DFT results

crystal  theory  remark  closest Co separation at the energetically most favourable adsorption site [Å]  height above the topmost atom of the clean surface at the most stable adsorption site [Å]  net Bader charge at the lowest-energy adsorption site [e]  adatom spin moment magnitude (Hirshfeld) at the preferred adsorption site [μ_B]
single Cu adatom on the Co(0001) surface alloy with 25 at.% Zn in the outermost layer  RPBE  the added element's arrangement is assumed  2.44  1.55  -0.01  0.10